DFT results

At the r2SCAN+rVV10 level, the reaction Se-Se + HF → Se-F + H-Se of one molecule with one Se-Se bond in non-crystalline As2Se3 (one bond, 2.35 Å, low-TS site, attacked Se: 1 Se, 1 As, leaving Se: 1 Se, 1 As, at 92° to the bond) (remark: a learned potential made the glass; other bonds change too; the highest of 2 saddles; the attacked bond doesn't fully break; a higher saddle may lie on the way) shows a zero-point energy correction to the transition-state energy relative to the free gas and the empty glass of -0.03 eV.